Relaxed structures from a DFT study of N2O adsorbed on Rh(111) precovered with 1.9 (Cp) per nm²

They can include metastable forms and reference structures, such as a clean host or a free molecule. Learned potentials proposed many of the starting structures, and made any amorphous part.

A slab (C15H15Rh100), relaxed in rev-vdW-DF2 with the first 50 atoms held:
130
Lattice="13.4753 0 0 -6.7377 11.67 0 0 0 22.5" pbc="T T F"
Rh 0 1.556 6
Rh 2.695 1.556 6
Rh 5.39 1.556 6
Rh 8.085 1.556 6
Rh 10.78 1.556 6
Rh -1.347 3.89 6
Rh 1.348 3.89 6
Rh 4.043 3.89 6
Rh 6.738 3.89 6
Rh 9.433 3.89 6
Rh -2.695 6.224 6
Rh 0 6.224 6
Rh 2.695 6.224 6
Rh 5.39 6.224 6
Rh 8.085 6.224 6
Rh -4.043 8.558 6
Rh -1.347 8.558 6
Rh 1.348 8.558 6
Rh 4.043 8.558 6
Rh 6.738 8.558 6
Rh -5.39 10.892 6
Rh -2.695 10.892 6
Rh 0 10.892 6
Rh 2.695 10.892 6
Rh 5.39 10.892 6
Rh 1.348 0.778 8.2
Rh 4.043 0.778 8.2
Rh 6.738 0.778 8.2
Rh 9.433 0.778 8.2
Rh 12.128 0.778 8.2
Rh 0 3.112 8.2
Rh 2.695 3.112 8.2
Rh 5.39 3.112 8.2
Rh 8.085 3.112 8.2
Rh 10.78 3.112 8.2
Rh -1.347 5.446 8.2
Rh 1.348 5.446 8.2
Rh 4.043 5.446 8.2
Rh 6.738 5.446 8.2
Rh 9.433 5.446 8.2
Rh -2.695 7.78 8.2
Rh 0 7.78 8.2
Rh 2.695 7.78 8.2
Rh 5.39 7.78 8.2
Rh 8.085 7.78 8.2
Rh -4.043 10.114 8.2
Rh -1.347 10.114 8.2
Rh 1.348 10.114 8.2
Rh 4.043 10.114 8.2
Rh 6.738 10.114 8.2
Rh 8.079 0.008 10.379
Rh 10.776 0.011 10.369
Rh 1.349 2.333 10.357
Rh 4.048 2.34 10.357
Rh 6.751 2.323 10.376
Rh 9.433 2.332 10.372
Rh 12.113 2.326 10.374
Rh -0.006 4.669 10.355
Rh 2.7 4.678 10.365
Rh 5.399 4.679 10.382
Rh 8.092 4.665 10.363
Rh 10.773 4.672 10.37
Rh -4.044 7.012 10.374
Rh -1.347 7.016 10.378
Rh 1.357 7.002 10.36
Rh 4.045 7.002 10.372
Rh 6.727 6.995 10.374
Rh -2.693 9.333 10.372
Rh -0.004 9.328 10.383
Rh 2.708 9.339 10.379
Rh 5.378 9.33 10.377
Rh 8.09 9.319 10.379
Rh -4.033 11.661 10.362
Rh -1.351 11.662 10.362
Rh 6.74 11.662 10.356
Rh 0.016 1.552 12.522
Rh 2.692 1.562 12.524
Rh 5.376 1.551 12.523
Rh -1.315 3.904 12.511
Rh 1.344 3.882 12.526
Rh 4.035 3.854 12.512
Rh 6.724 3.892 12.511
Rh -2.694 6.201 12.509
Rh 0.012 6.211 12.517
Rh 8.083 6.211 12.513
Rh 1.334 8.562 12.509
Rh 6.748 8.568 12.507
Rh -5.413 10.911 12.51
Rh 0.006 10.902 12.511
Rh 2.699 10.878 12.507
Rh 5.403 10.906 12.514
Rh 9.437 3.908 12.605
Rh 2.679 6.208 12.602
Rh -2.7 10.911 12.603
Rh 8.068 1.554 12.706
Rh 10.802 1.559 12.696
Rh 5.396 6.206 12.7
Rh -4.061 8.555 12.698
Rh -1.333 8.554 12.699
Rh 4.038 8.572 12.703
C 9.446 3.336 14.64
C 3.171 6.49 14.641
C -2.7 10.338 14.641
C 8.7 1.083 14.735
C 10.177 1.079 14.732
C 10.624 2.444 14.699
C 8.262 2.452 14.703
C 4.532 5.916 14.702
C 5.493 6.984 14.733
C 3.346 7.956 14.701
C -3.439 8.082 14.73
C -1.961 8.081 14.732
C 4.751 8.263 14.733
C -1.52 9.448 14.702
C -3.88 9.45 14.699
H 10.76 0.248 15.134
H 8.115 0.257 15.143
H 7.295 2.794 15.076
H 11.595 2.78 15.068
H 4.721 4.907 15.072
H 6.502 6.897 15.138
H -1.379 7.25 15.132
H -4.021 7.252 15.133
H 2.564 8.621 15.072
H 5.177 9.182 15.139
H -4.847 9.794 15.07
H -0.553 9.787 15.077
H 9.451 4.282 15.195
H 2.35 6.011 15.185
H -2.701 11.288 15.187
